Computed values

gadolinium oxide (110) contacted by Ti5Te4(110) by r2SCAN+rVV10 with HSE06 band edges (remark: this method failed a lab check: a barrier's change between two metals on one substrate; 4f levels left out) -> electron barrier 1.23 eV, hole barrier 4.16 eV
largely disordered BaHf/a-HfO2 stack, with 7 interfacial O atoms per nm² by DFT (r2SCAN) (remark: a learned potential made the glass; this method failed its lab check) -> effective work function 3.425 eV
Si3Ge(110) [diamond structure (100)]/bismuth oxyfluoride (001) interface by r2SCAN+rVV10 with HSE06 band edges -> valence offset (film less substrate) 2.61 eV
yttrium fluoride (001) with a nickel(111) overlayer by r2SCAN+rVV10 -> spacing 2.07 Å
Fd-3m MgIn2S4(100) on P-1 HfZrO4(001) [baddeleyite (001)] by r2SCAN+rVV10 with HSE06 band edges -> valence offset (film less substrate) 0.90 eV, conduction offset (film less substrate) -1.74 eV
tungsten mononitride (10-10)/SnF3(100) by r2SCAN+rVV10 (remark: this method failed a lab check: work of separation) -> work of separation 0.40 J/m²
rutile-structured germanium dioxide (110) with a chromium(110) overlayer by r2SCAN+rVV10 with HSE06 band edges -> electron barrier 0.53 eV
magnesium iodide (01-11)/SrCaSn(001) interface by r2SCAN+rVV10 with HSE06 band edges -> valence offset (film less substrate) -3.52 eV, conduction offset (film less substrate) 0.00 eV
Immm Li2PdO2(001) on Fm-3m LaN(100) by r2SCAN+rVV10 with HSE06 band edges -> valence offset (film less substrate) -1.88 eV, conduction offset (film less substrate) 0.73 eV
calcium oxide (100)/thallium chloride (100) by r2SCAN+rVV10 -> work of separation 0.26 J/m², shortest distance across 2.98 Å, interface dipole -0.18 eV
junction between KxAg1−xNbO3 (x = 0.5) and LaxY1−xScO3 (x = 0.5), coherently strained to (001)-oriented K0.5Ag0.5NbO3 by a dielectric-dependent hybrid+SOC -> hole barrier from the first layer into the second 0.478 eV, theoretical first layer's gap 2.731 eV, theoretical second layer's gap 6.344 eV
hafnium monosilicide/boron phosphide (001) interface by DFT (r2SCAN) -> interface energy 1.47 J/m²